Simulation summary

According to ωB97M-V/SMD//B3LYP-D4, the second transition state in the aqueous cleavage of the Si-H bond of Si(SiH3)(NH2)(OH)-H (a cluster model of silicon with nitrogen) by water (3 further explicit waters, in pure water, associative path; at this point: Si-H breaks and 2 H transfers) has a Si-H Wiberg bond order (bond to the leaving group) of 0.21, an intrinsic atomic orbital charge on the central Si of 1.40 e and an intrinsic atomic orbital charge on the leaving H of -0.25 e.
According to r2SCAN+rVV10, the reaction Si-C + NH3 → Si-NH2 + H-C of one molecule with one Si-C bond in H-containing amorphous SiBCN (8 at.% H, simulated as Si28B24N54C8H10) (at one 1.82 Å bond picked as typical, with the attacked Si bonded to 3 N and 1 C, and the leaving C to 2 B and 2 Si at angles of 104°, 111° and 119° to the bond) (remark: this method missed its lab check on reaction energies; the glass is a bond-switching model; other bonds change too; this glass's gap and easiest reactions may be those of defects) has a free energy of reaction (each gas at 1 bar, 25 °C) of 7.24 eV, a free energy of reaction (each gas at 1 bar, 400 °C) of 7.96 eV and a free energy of reaction (each gas at 1 bar, 900 °C) of 8.90 eV.
According to transition-state theory on RPBE//r2SCAN+rVV10, the reaction GeH3* → GeH* + H2(g) (elimination from an adsorbed fragment; the group's H leaves with one of its own H atoms) at the two atoms of one dimer (Ge-GeH3 and Ge-H) on otherwise H-covered Si(001)-2×1 (2.36 nm² cell) (remark: not checked against measurements; a lower path may exist) has a log10 of the rate constant of crossing the barrier in s⁻¹ (400 °C) of 0.4, a log10 of the rate constant of crossing the barrier in s⁻¹ (600 °C) of 3.4, a log10 of the rate constant of crossing the barrier in s⁻¹ (800 °C) of 5.3 and a log10 of the rate constant of crossing the barrier in s⁻¹ (1000 °C) of 6.6.
According to RPBE//r2SCAN+rVV10, the etch step HBr(g) → Br (on 1 Zr) + H (on 1 O) (HBr splitting its H-Br bond, starting over Zr and O) on hydroxylated monoclinic ZrO2(-111), with 4.5 bridging OH per nm² (1.33 nm² cell) (remark: not checked against measurements) has a reaction energy (from the separated reactants to the product) of -0.84 eV.
At the r2SCAN on HSE06 geometries level, the F-F pair (F_O–F_O) in monoclinic HfO2 (charge -1, spin 1/2, on the O site with 3 Hf at a mean 2.08 Å and the O site with 3 Hf at a mean 2.08 Å, about C1 symmetry, nucleus: O with 3 Hf at 2.02 to 2.09 Å, 3.64 Å from the atom with the most spin) shows a quadrupole coupling eQVzz/h of ¹⁷O of 0.78 MHz and a net spin on the atom (in its Voronoi cell) of 0.061 electrons.
At the DFT-LDA level, Y–Ti co-doped polar o-phase Hf0.5Zr0.5O2 (Pca2_1) with Y on 6.25% and Ti on 3.12% of cation sites, compensated by vacancies on 1.56% of O sites (cell and ions relaxed to zero stress, single Zr15Hf14Y2TiO63 SQS cell, single-domain state, 1 along the long axis, 3 along P measured from the fluorite phase) (remark: not checked against measurements) shows an elastic constant C44 of 81 GPa, an elastic constant C55 of 83 GPa and an elastic constant C66 of 120 GPa.
At the ωB97M-V/SMD//B3LYP-D4 with 12 explicit outer waters level, [MoO2(C4H3O6)(OH)(H2O)]²⁻(aq) (octahedral, singlet, ligand bound by 1 alcohol O and 1 carboxyl O, protonated at alcohol O; ligand, in any protonation state: L-tartrate) shows a total intrinsic atomic orbital charge on the outer waters of -0.38 e.
According to r2SCAN ΔSCF on r2SCAN+rVV10 geometries, a C atom (in a molecule with no bond to the surface; bonded to 3 H and Si; one of 3 alike) of intact adsorbed SiMe3(NMe2) on α-cristobalite SiO2(101) with 4.9 single silanols per nm² (coverage 0.61 per nm²) (remark: not checked against measurements) has a core-level C 1s binding-energy shift (relative to C bonded to 3 H and Si in gaseous SiMe3(NMe2)) of 0.06 eV, an initial-state part of the C 1s shift (relative to C bonded to 3 H and Si in gaseous SiMe3(NMe2)) of 0.71 eV and a final-state (screening) part of the C 1s shift (relative to C bonded to 3 H and Si in gaseous SiMe3(NMe2)) of -0.65 eV.
According to binary-encounter-Bethe (BEB) theory on Hartree-Fock orbitals with an ωB97M-V threshold, gaseous ZnF(OH) (name: fluoro(hydroxo)zinc) (remark: not checked against measurements) has a total electron-impact ionization cross section at 12 eV of 0.0192 Å², a total electron-impact ionization cross section at 15 eV of 0.257 Å², a total electron-impact ionization cross section at 20 eV of 1.09 Å², a total electron-impact ionization cross section at 30 eV of 2.64 Å², a total electron-impact ionization cross section at 50 eV of 4.34 Å² and a total electron-impact ionization cross section at 70 eV of 5.07 Å².
At the TASK on r2SCAN geometries level, Si (Fd-3m) doped with 1.56 at.% substitutional Bi (7.7×10²⁰ cm⁻³) (periodic neutral impurities, r2SCAN lattice of the undoped host, spin-orbit coupling neglected) (remark: not checked against measurements) shows a dopant scattering potential for electrons (rms matrix element times cell volume, between states 0.58 Å⁻¹ apart and 0.04 eV from the band edge) of 58 eV Å³.
At the LAK on r2SCAN+rVV10 geometries level, V-substituted 2H-WSe2 (P63/mmc, 3.12% of W replaced, N_V = 5.0×10²⁰ cm⁻³) (layered bulk crystal, periodic neutral dopants, pristine r2SCAN+rVV10 cell, no SOC) (remark: the same calculation in HSE06 missed its lab check; the sampled k-points may miss some valleys) shows an optical effective mass of the holes of 0.889 m_e and a unscreened plasma energy of 0.884 eV.
At the HSE06 on r2SCAN geometries level, a Ga atom (neighbours O at 1.82, 1.85 and 1.87 Å; nearest metal Zn at 2.88 Å; 1.65 Å from the defect) with the most spin in its sphere at an O vacancy (charge +1; the missing O was bonded to 1 In and 2 Ga; nearest metals Ga at 1.7 Å, In at 2.2 Å, Ga at 2.5 Å, Zn at 3.0 Å and Ga at 3.5 Å) in low-density a-InGaZnO4 model with ρ = 5.53 g·cm⁻³ (remark: not checked against measurements; a learned potential made the glass; it may ionize in a larger cell; this method's Ga and In couplings were 30 to 70% too small in two measured radicals; the isotropic part lacks core polarization; this form is never the stable one in HSE06) shows an isotropic ⁶⁹Ga hyperfine coupling of 1849 MHz, a principal ⁶⁹Ga hyperfine value (smallest in size) of 1782 MHz, a principal ⁶⁹Ga hyperfine value (middle in size) of 1784 MHz and a principal ⁶⁹Ga hyperfine value (largest in size) of 1982 MHz.
According to LAK ΔSCF on r2SCAN geometries, an In atom (with a share of the trapped electrons; neighbours O at 2.12, 2.16, 2.19 and 2.48 Å; nearest metal Zn at 2.58 Å; 1.81 Å from the defect) at an O vacancy (charge 0; the missing O was bonded to 3 In and 1 Zn; nearest metals In at 1.8 Å, Zn at 1.8 Å, In at 2.2 Å, In at 2.9 Å and Zn at 3.7 Å) in amorphous indium gallium zinc oxide with an atomic ratio of In:Ga:Zn = 1:1:2 (remark: not checked against measurements; a learned potential made the glass) has a core-level In 3d binding-energy shift (relative to its element's mean in the defect-free film) of -0.12 eV.
At the r2SCAN meta-GGA level, Y3Zn11 (Immm) (r2SCAN structure, axes a < b < c) shows a ballistic conductance per area (across the (111) plane) of 0.539 ×10¹⁵ S/m².
At the PBE0-D3(BJ)/SMD//B3LYP-D4 level, the aqueous cleavage of the B-O bond of B(OH)2-OPO(OH)2 (a cluster model of borophosphosilicate glass) by HF2⁻ (3 further explicit waters, etchant at 1 mol/L, associative path) (remark: this method missed its lab check; the change with temperature is unreliable) shows a log10 of the Eyring rate per bond in s⁻¹ (80 °C, 1 mol/L of etchant) of 6.9.
At the RPBE on rescaled r2SCAN geometries level, hydrogen trapped by the nickel vacancy in NiAl intermetallic (Pm-3m, no. 221) (H in 1-fold Ni coordination) (remark: not checked against measurements) shows a binding energy of interstitial H to the vacancy (positive if they attract, without zero-point energy) of 0.34 eV and a binding energy of interstitial H to the vacancy (positive if they attract, with zero-point energy from r2SCAN) of 0.34 eV.
According to RPBE//r2SCAN+rVV10, bare Ru(10-10) (0.92 nm² cell) (remark: r2SCAN+rVV10's magnetism here may be an artefact) has a work function of 4.57 eV.
According to LC-ωPBE-D3(BJ)/SMD//B3LYP-D4, HF2⁻-mediated In–N bond scission in the InN model cluster In(OH)F(H2O)-NHIn(OH)2(H2O) in water (microsolvated by 3 additional H2O, etchant at 1 M, associative route (new group binds the metal first), not the lowest identified) (remark: this method missed its lab check; the metal has fewer neighbors than in many solids, so may react far more easily than its film; the metal may hold too few waters; ωB97M-V's barriers on metals are below measured ones; forms with a further bridge, which can be much lower, were left out) has a Gibbs energy barrier at 25 °C (largest rise from the reactants or any minimum reached first) of 78.8 kJ/mol.
According to PBEsol ΔSCF on r2SCAN+rVV10 geometries, a Hf atom (bonded to 4 Cl, and to 4 W of the surface) of intact adsorbed HfCl4 on adsorbate-free W(110) (surface coverage 0.88 nm⁻²) (remark: not checked against measurements; less sure for a transition metal in a compound) has a core-level Hf 4f7/2 binding-energy shift (relative to Hf bonded to 4 Cl in gaseous HfCl4, after adding the adsorbate-free surface's work function) of -3.94 eV.
At the RPBE//rev-vdW-DF2 level, the reaction SiCl4* → SiCl3* + Cl* on Si-terminated NbSi2(10-12) (remark: not checked against measurements) shows a reaction energy (each species adsorbed separately) of -0.57 eV.
According to DFT (PBEsol), the band of the bend of SiH bonded to two Si (the higher in wavenumber of 2 such; one mode per cell) at the reacting site after the step Cl* + H* → HCl(g) (with both atoms from the first of two neighbouring top atoms that aren't dimerised (SiH-Cl and SiH-H); each site atom also has an outer H) on (2×1) Si(001) with H termination everywhere else (lateral cell size 2.4 nm²) (remark: not checked against measurements; the product may have lower forms) has an infrared intensity (per cell, field normal to the surface) of 0.0 km/mol.
At the DD-PBE0 on HSE06 geometries level, a carbon divacancy (Va_C–Va_C) in 4H-SiC (P63mc, no. 186) (4H polytype, charge +1, spin 1/2, on the hexagonal site of C and the quasi-cubic site of C, about Cs symmetry, nucleus: C with 4 Si at 1.88 to 1.89 Å, 4.69 Å from the atom with the most spin, mean of 2 alike) shows an isotropic ¹³C hyperfine coupling a of 6.38 MHz, an axial ¹³C hyperfine coupling b (A∥ = a + 2b) of 1.19 MHz and a net spin on the atom (in its Voronoi cell) of 0.011 electrons.
According to r2SCAN+rVV10, AlMe2Cl adsorbed on TiN(111), with a full layer of F in the places of the next N (not dissociated, surface concentration 1.08E14 cm-2) (remark: an idealized termination) has a deformation energy of the surface of 0.15 eV, a deformation energy of the adsorbate of 0.14 eV, an interaction energy of the deformed adsorbate and surface of -0.86 eV and a nonlocal dispersion term of the adsorption energy of -0.36 eV.
At the r2SCAN+rVV10 level, a slab model of the orthorhombic Pca21 Hf0.5Zr0.5O2 (001) surface (free-standing, 6 cation layers) (polar axis along c, alternating Hf/Zr layers, 3 F⁻ added to the positive face and 3 F substituted for O on the negative face per 1×2 cell (53 Å²)) (remark: the same calculation in HSE06 missed its lab check; it may have no barrier to the lower form; only metastable; the k-mesh can miss a band edge) shows an ionisation energy (from the bulk band edge, polarization's positive face) of 7.68 eV and an ionisation energy (from the bulk band edge, polarization's negative face) of 7.82 eV.
According to HSE06 on r2SCAN geometries, an O atom (bonded to 1 In and 3 Zn; 3.06 Å from the defect) at an O vacancy (charge +2; the missing O was bonded to 2 In and 2 Zn; nearest metals Zn at 1.8 Å, In at 2.3 Å, Zn at 2.9 Å, In at 2.9 Å and Zn at 3.2 Å) in amorphous In-Ga-Zn oxide (In:Ga:Zn = 2:1:2) (remark: such values missed their lab check; a learned potential made the glass) has a quadrupole coupling C_Q of ¹⁷O of -2.96 MHz.
According to r2SCAN meta-GGA, tin on the Ru sublattice at the Σ3 (112)[1-10] symmetric tilt grain boundary in RuAl with the CsCl structure (4.59 solutes per nm² of boundary) (remark: the solute changed the boundary's structure) has a shortest Sn-Al distance of 2.58 Å, a shortest Sn-Ru distance of 2.63 Å, a Bader charge of the Sn solute of -0.32 e and an expansion normal to the boundary, relative to the clean one of 0.24 Å.
According to ωB97X-D3(BJ), gaseous CI2⁻ (doublet, anion of: diiodomethylene) has a C-I distance (center to ligand) of 2.210 Å and a I-C-I angle of 105 degrees.
According to ωB97M-V/SMD//B3LYP-D4 with no outer waters, the hydrated C5H12NO2S⁺ ion in solution (singlet, protonated at amine N and carboxyl O; ligand, in any protonation state: L-methioninate) has a HOMO energy of -8.982 eV, a LUMO energy (may be a diffuse state) of 0.781 eV, a continuum solvation energy of -290.4 kJ/mol and a dipole moment (about the center of mass) of 8.43 D.
According to r2SCAN meta-GGA, a Zn atom (bonded to 4 O; 2.53 Å from the defect) at interstitial H (charge -1; as H on metal; nearest metals Ga at 1.8 Å, In at 2.0 Å, Zn at 2.5 Å, In at 3.1 Å and Ga at 3.2 Å) in amorphous indium gallium zinc oxide with an atomic ratio of In:Ga:Zn = 2:1:1 (remark: not checked against measurements; a learned potential made the glass; usually not the lowest form at this charge; without the cell's charged background, about 0.2 eV higher per unit of positive charge; with the core hole its sign may differ) has an initial-state Zn 1s binding-energy shift (relative to its element's mean in the defect-free film) of 0.14 eV and an initial-state Zn 1s binding-energy shift (relative to the same atom without the defect) of -0.09 eV.
At the r2SCAN+rVV10 on rescaled r2SCAN geometries level, fluorine trapped by the silicon vacancy in ruthenium silicide RuSi (Pm-3m, no. 221) (F adjacent to 8 Ru and 6 Si, including the cost of creating the Si vacancy, relative to gas-phase F2 and pure silicon) (remark: not checked against measurements) shows a solution energy (without zero-point energy) of -0.17 eV and a solution energy (with zero-point energy from r2SCAN) of -0.16 eV.
According to ωB97M-V//ωB97X-D3(BJ), the gas-phase dissociative ionization e⁻ + GaH(OtBu) → Ga(OtBu) + H⁺ + 2 e⁻ (remark: not checked against measurements) has a thermochemical threshold energy at 0 K of 14.45 eV.
According to r2SCAN meta-GGA, a Ga atom (with a share of the trapped electrons; neighbours O at 1.98, 1.99 and 2.20 Å; nearest metal Ga at 2.96 Å; 1.98 Å from the defect) at interstitial H (charge -1; as a hydroxyl; nearest metals Ga at 2.0 Å, Ga at 2.5 Å, Ga at 2.5 Å, Ga at 3.1 Å and Ga at 3.7 Å) in amorphous Ga2O3 (remark: such values missed their lab check; a learned potential made the glass; metals trap two of the electrons, and in HSE06 such forms are almost never as stable as charge +1) has a quadrupole coupling C_Q of ⁷¹Ga of 32.9 MHz and a field-gradient asymmetry η of 0.80.